First-principles data

Within optB88-vdW, Si_Pd[0] in HfPdSi (Pnma) (24-atom cell, from the pure elements) (remark: doubtful: it includes the strain energy of another functional's geometry) is found to have an E_form of 2.09 eV.
A neutral Ge-on-Sn antisite (site 4 of 7) in Sn7Ge9 (P1) (32-atom cell, Sn-rich) was studied in r2SCAN meta-GGA, where its E_form equals -0.18 eV.
Vac_Bi[0] (site 2 of 2) in Bi₅PtSr₈ (I4̄) (28-atom cell, from the pure elements) was studied in DFT (PBEsol), where its E_form equals 1.30 eV.
Within PET-OMAD-S (machine-learned potential), Vac_La[0] in LaPd₄Sr₃ (P4/mmm) (32-atom cell, from the pure elements) is found to have an E_form of 3.14 eV.